DFT results

1. AgInHfS₃ (silver indium hafnium sulfide) (space group Cmcm, no. 63), (1 1 0) surface plane, 3.5 Å thick: r²SCAN electron affinity 4.4 eV
2. Pd₅CuSe₈ (palladium copper selenide) (space group I4̄m2, no. 119), neutral Pd monovacancy (6-fold site), 28-atom supercell, referenced to the pure elements: r2SCAN+D3(BJ)-ATM (remark: doubtful: it includes the strain energy of another functional's geometry) formation energy E_f 2.2 eV
3. intermetallic Ti₂Pd₂In (space group P4/mbm, no. 127): PBEsol elastic stiffness constant C33 169.0 GPa, elastic stiffness constant C44 59.65 GPa, Poisson's ratio from the Hill-averaged bulk and shear moduli 0.352, aggregate compressional wave velocity V_P 5.018 km s⁻¹, transverse elastic wave velocity in the polycrystal 2.397 km s⁻¹, Debye temperature (elastic) 314.8 K
4. intermetallic Sc₂IrPtIn₄ (space group Amm2, no. 38), neutral In monovacancy (12-fold site), 24-atom host supercell: rMS-RPBEl electronic DOS in a window of about ±0.4 eV centered on the Fermi energy 0.510 states/eV per atom
5. RuFeP₄ (ruthenium iron phosphide) (space group P2/m, no. 10): HSE06 (remark: doubtful: it includes the strain energy of another functional's geometry) ΔH_f -0.5 eV per atom
6. intermetallic RhPd₈ (space group I4/mmm, no. 139): HSE06 electronic DOS in a window of about ±0.4 eV centered on the Fermi energy 1.284 states/eV per atom
7. MgPt6Pd (space group Fm-3m), Li substituting for Mg, 1 in 4: r²SCAN lattice parameter a 7.837 Å, mean dopant–neighbour distance over the 12 closest atoms 2.752 Å, volume change per atom -0.694 %
8. intermetallic Ti₄In₃ (space group P6₃/m, no. 176): PBEsol (remark: without LO-TO splitting) highest Γ-point phonon frequency 253 cm-1